DFT results

formula; symmetry; case; functional; remark; result
Cs2NbSeCl5; I4mm; Br_Se defect, 1/4 substitution; DFT (PBEsol); -; substitution energy -0.83 eV
RbPS3; Immm; (110) facet, 10.7 Å thick film; DFT (PBEsol); -; surface energy 0.07 J/m²
Pt2S3Se; C2/m; -; rev-vdW-DF2; doubtful; hole mass (harmonic mean over directions) 0.833 m_e
K2Mo3As3; P-6m2; V substituting for Mo (site 2 of 2), 1 in 12; hybrid DFT (HSE06); -; substitution energy -0.42 eV
BaAl2Si2; I4/mmm; V_Al^{0} defect, cell size N_atoms = 25; DFT (PBEsol); -; density of states within about 0.4 eV of the Fermi level 0.376 states/eV per atom
AlSb; P4_2/mnm; (100) facet, 15.0 Å thick film; DFT (PBEsol); -; "mean distance to the nearest neighbour 2.648 Å; distance between the film's outermost nuclei 11.31 Å; shortest distance between two atoms 2.601 Å"
Sr4LiHgPd8Sb6; I-42m; -; DFT (PBEsol); -; energy of formation -0.77 eV per atom
VWGe4; C2/m; (110) facet, 12.2 Å thick film; DFT (LDA); -; density of states within about 0.2 eV of the Fermi level 0.582 states/eV per atom
ordered MgAl1.5In0.5Te4; Pm; -; DFT (PBEsol); -; volume 32.5 Å³ per atom
Sr2Ca2Bi2S; I4/mmm; -; DFT (PBEsol); -; elastic Debye temperature 229.0 K
Ti2TaSi6; C222; (001) facet, 13.1 Å thick film; r²SCAN+SOC; -; surface energy 2.08 J/m²
Ba3Hf2VO9; P-3m1; -; DFT (PBEsol); -; "spin polarisation near the Fermi level 93.77 %; largest spin moment on one atom 0.790 μB"
SrNi2F6; P-31m; (11-20) facet, 7.8 Å thick film; DFT (r2SCAN); -; largest spin moment on one atom 1.752 μB
TaIrSi; Pnma; (001) surface, 7.3 Å film; HSE12s; -; density of states within about 0.2 eV of the Fermi level 0.463 states/eV per atom
Ca2AuGa; P4/mmm; V_Ga^{0} defect, 32-atom supercell, referenced to the pure elements; revTPSS; doubtful: it includes the strain energy of another functional's geometry; defect formation energy 0.99 eV
Mg3Zn2Sn; P4/mmm; (110) facet, 7.0 Å thick film; r²SCAN+SOC; doubtful: it includes the strain energy of another functional's geometry; surface energy 0.66 J/m²